{"formula": "FrYZnTe3", "sg": "Cmcm", "xc": "r2SCAN+rVV10", "shortest Zn–Te bond length [Å]": 2.64, "shortest Y–Te bond length [Å]": 3.07, "shortest Fr–Te bond length [Å]": 3.88}
{"formula": "Co2MnFe3(PO4)6", "sg": "R3, rhombohedral", "xc": "r2SCAN+U", "shortest P–O bond length [Å]": 1.50, "shortest Mn–O bond length [Å]": 1.85, "shortest Fe–O bond length [Å]": 1.90, "shortest Co–O bond length [Å]": 2.04}
{"formula": "Rb2FeF4", "sg": "I4/mmm", "xc": "r2SCAN+U", "shortest Fe–F bond length [Å]": 2.01, "shortest Rb–F bond length [Å]": 2.81}
{"formula": "LaNd3Al4O12", "sg": "R32, rhombohedral", "xc": "DFT (r2SCAN)", "shortest Al–O bond length [Å]": 1.90, "shortest Nd–O bond length [Å]": 2.42, "shortest La–O bond length [Å]": 2.46}
{"formula": "La2MgAg4Sn3", "sg": "P-4m2, tetragonal", "xc": "DFT (r2SCAN)", "shortest Ag–Sn bond length [Å]": 2.66, "shortest Mg–Ag bond length [Å]": 2.78, "shortest La–Sn bond length [Å]": 3.41}
{"formula": "Hf6IrAs2", "sg": "P-62m, hexagonal", "xc": "DFT (r2SCAN)", "shortest Hf–Ir bond length [Å]": 2.63, "shortest Hf–As bond length [Å]": 2.83}
{"formula": "Sc6GaS5", "sg": "C2/m", "xc": "DFT (r2SCAN)", "shortest Sc–Ga bond length [Å]": 2.62, "shortest Sc–S bond length [Å]": 2.63}
{"formula": "BaPd2Cu3", "sg": "P6/mmm, hexagonal", "xc": "DFT (r2SCAN)", "shortest Pd–Cu bond length [Å]": 2.61, "shortest Ba–Pd bond length [Å]": 3.12}
{"formula": "Ni2InTe", "sg": "Pbcm, orthorhombic", "xc": "DFT (r2SCAN)", "shortest Ni–Te bond length [Å]": 2.53, "shortest Ni–In bond length [Å]": 2.63}
{"formula": "BaIn2Sb2", "sg": "R-3m, rhombohedral", "xc": "r2SCAN+rVV10", "smallest indium–indium separation d_min [Å]": 2.78, "shortest In–Sb bond length [Å]": 2.90, "shortest Ba–Sb bond length [Å]": 3.49}
{"formula": "Zr2FeH5", "sg": "P4/ncc", "xc": "DFT (r2SCAN)", "shortest Fe–H bond length [Å]": 1.66, "shortest Zr–H bond length [Å]": 2.04, "smallest hydrogen–hydrogen separation d_min [Å]": 2.07}
{"formula": "Pd2PtZn9", "sg": "P-1, triclinic", "xc": "DFT (r2SCAN)", "smallest zinc–zinc separation d_min [Å]": 2.54, "shortest Pd–Zn bond length [Å]": 2.55, "shortest Pt–Zn bond length [Å]": 2.58}
{"formula": "Sr8Bi5Sb", "sg": "I-4", "xc": "r2SCAN+rVV10", "shortest Sr–Sb bond length [Å]": 3.34, "shortest Sr–Bi bond length [Å]": 3.38}
{"formula": "Cs2TlInCl6", "sg": "Fm-3m", "xc": "r2SCAN+rVV10", "shortest In–Cl bond length [Å]": 2.51, "shortest Tl–Cl bond length [Å]": 2.98, "shortest Cs–Cl bond length [Å]": 3.89}
{"formula": "Sr2CaSn9", "sg": "P4/mmm, tetragonal", "xc": "DFT (r2SCAN)", "shortest Ca–Sn bond length [Å]": 3.35, "smallest tin–tin separation d_min [Å]": 3.35, "shortest Sr–Sn bond length [Å]": 3.40}
{"formula": "NaSr2Cd2Sb3", "sg": "Pnma, orthorhombic", "xc": "r2SCAN+rVV10", "shortest Cd–Sb bond length [Å]": 2.81, "shortest Sr–Sb bond length [Å]": 3.27, "shortest Na–Sb bond length [Å]": 3.30}